DFT results

## NaEuVO₄ [#63]
r2SCAN meta-GGA results
average Bader volume of Na: 9.2 Å3
average Bader volume of Eu: 17.6 Å3
average Bader volume of V: 7.9 Å3
average Bader volume of O: 17.3 Å3

## Zn₃Ga [#139]
r2SCAN meta-GGA results
average Bader volume of Zn: 14.6 Å3
average Bader volume of Ga: 16.6 Å3

## Ta₂Cr₄Al₃C₃ [#15]
r2SCAN meta-GGA results
average Bader volume of Ta: 14.7 Å3
average Bader volume of Cr: 11.3 Å3
average Bader volume of Al: 12.7 Å3
average Bader volume of C: 9.9 Å3

## KLaHg₂Cl₈ [#2]
r2SCAN+rVV10 results
average Bader volume of K: 21.3 Å3
average Bader volume of La: 21.0 Å3
average Bader volume of Hg: 22.9 Å3
average Bader volume of Cl: 33.1 Å3

## NH₄FeBr₃ [#1]
r2SCAN+U+rVV10 results
average Bader volume of N: 16.2 Å3
average Bader volume of H: 3.2 Å3
average Bader volume of Fe: 11.6 Å3
average Bader volume of Br: 35.7 Å3

## Sc₃Cu [#63]
r2SCAN meta-GGA results
average Bader volume of Sc: 17.0 Å3
average Bader volume of Cu: 30.9 Å3

## antiperovskite Mg₃BiN
r2SCAN meta-GGA results
average Bader volume of Mg: 5.9 Å3
average Bader volume of Bi: 46.2 Å3
average Bader volume of N: 21.1 Å3

## Ba₂AgAu₃Sb₄ [#115]
r2SCAN+rVV10 results
average Bader volume of Ba: 27.1 Å3
average Bader volume of Ag: 21.7 Å3
average Bader volume of Au: 26.4 Å3
average Bader volume of Sb: 27.4 Å3

## YAgAu₄ [#191]
r2SCAN meta-GGA results
average Bader volume of Y: 14.5 Å3
average Bader volume of Ag: 17.6 Å3
average Bader volume of Au: 21.5 Å3

## Y₃AsSe₂ [#71]
r2SCAN meta-GGA results
average Bader volume of Y: 16.0 Å3
average Bader volume of As: 33.3 Å3
average Bader volume of Se: 32.0 Å3

## Li₂AcInO₄ [#121]
r2SCAN meta-GGA results
average Bader volume of Li: 3.2 Å3
average Bader volume of In: 13.7 Å3
average Bader volume of Ac: 21.5 Å3
average Bader volume of O: 15.9 Å3

## Ca₈Pt₂Cu [#8]
r2SCAN meta-GGA results
average Bader volume of Ca: 20.6 Å3
average Bader volume of Pt: 59.1 Å3
average Bader volume of Cu: 53.3 Å3

## In₂SiF₆ [#186]
r2SCAN meta-GGA results
average Bader volume of In: 26.9 Å3
average Bader volume of Si: 2.3 Å3
average Bader volume of F: 14.4 Å3

## alpha-OsP₄
r2SCAN meta-GGA results
average Bader volume of Os: 16.9 Å3
average Bader volume of P: 15.2 Å3

## SrSn₆Bi₂ [#12]
r2SCAN+rVV10 results
average Bader volume of Sr: 20.8 Å3
average Bader volume of Sn: 30.3 Å3
average Bader volume of Bi: 35.4 Å3

## NiRuAl₂ [#225]
r2SCAN meta-GGA results
average Bader volume of Ni: 15.4 Å3
average Bader volume of Ru: 24.1 Å3
average Bader volume of Al: 5.2 Å3

## Cu₂MnCl₅ [#8]
r2SCAN+U+rVV10 results
average Bader volume of Cu: 13.2 Å3
average Bader volume of Mn: 11.8 Å3
average Bader volume of Cl: 28.3 Å3

## SrFeCoSi₂ [#119]
r2SCAN meta-GGA results
average Bader volume of Sr: 17.5 Å3
average Bader volume of Fe: 14.5 Å3
average Bader volume of Co: 15.0 Å3
average Bader volume of Si: 19.0 Å3

## Fr₂Hg₃Ge₂S₈ [#2]
r2SCAN+rVV10 results
average Bader volume of Fr: 41.9 Å3
average Bader volume of Hg: 25.2 Å3
average Bader volume of Ge: 12.6 Å3
average Bader volume of S: 30.0 Å3

## EuPd2Bi2 [P4/nmm]
r2SCAN+rVV10 results
average Bader volume of Eu: 22.4 Å3
average Bader volume of Pd: 22.8 Å3
average Bader volume of Bi: 27.6 Å3

## LaPd₂ZnAl [#129]
r2SCAN meta-GGA results
average Bader volume of La: 22.3 Å3
average Bader volume of Pd: 25.4 Å3
average Bader volume of Zn: 15.8 Å3
average Bader volume of Al: 9.2 Å3

## Ti5CoZn4 [P4/mmm]
r2SCAN meta-GGA results
average Bader volume of Ti: 11.7 Å3
average Bader volume of Co: 16.8 Å3
average Bader volume of Zn: 18.8 Å3

## CePtGe₂ [#71]
r2SCAN meta-GGA results
average Bader volume of Ce: 20.5 Å3
average Bader volume of Pt: 22.8 Å3
average Bader volume of Ge: 19.0 Å3

## CaIrBO₅ [#2]
r2SCAN meta-GGA results
average Bader volume of Ca: 11.1 Å3
average Bader volume of Ir: 11.3 Å3
average Bader volume of B: 1.3 Å3
average Bader volume of O: 11.9 Å3

## Tl₄Sc₃PaTe₈ [#166]
r2SCAN+rVV10 results
average Bader volume of Tl: 31.3 Å3
average Bader volume of Sc: 12.4 Å3
average Bader volume of Pa: 23.4 Å3
average Bader volume of Te: 40.9 Å3

## Rb₂NaGaBi₂ [#72]
r2SCAN+rVV10 results
average Bader volume of Rb: 33.1 Å3
average Bader volume of Na: 10.9 Å3
average Bader volume of Ga: 22.2 Å3
average Bader volume of Bi: 58.4 Å3

## Ag₆InAl [#123]
r2SCAN meta-GGA results
average Bader volume of Ag: 18.3 Å3
average Bader volume of In: 18.2 Å3
average Bader volume of Al: 12.1 Å3

## NiRu₂Al₃ [#123]
r2SCAN meta-GGA results
average Bader volume of Ni: 16.9 Å3
average Bader volume of Ru: 22.0 Å3
average Bader volume of Al: 5.3 Å3

## LuMnO3 [Pnma]
r2SCAN+U results
average Bader volume of Lu: 11.5 Å3
average Bader volume of Mn: 7.7 Å3
average Bader volume of O: 12.0 Å3

## ScGe [I41/amd]
r2SCAN meta-GGA results
average Bader volume of Sc: 11.9 Å3
average Bader volume of Ge: 26.2 Å3

## NbW₂MoS₈ [#25]
r2SCAN+rVV10 results
average Bader volume of Nb: 11.8 Å3
average Bader volume of W: 13.0 Å3
average Bader volume of Mo: 12.6 Å3
average Bader volume of S: 21.3 Å3

## Y₃Ag₃ZrTe₈ [#166]
r2SCAN+rVV10 results
average Bader volume of Ag: 20.6 Å3
average Bader volume of Y: 16.4 Å3
average Bader volume of Zr: 15.4 Å3
average Bader volume of Te: 40.6 Å3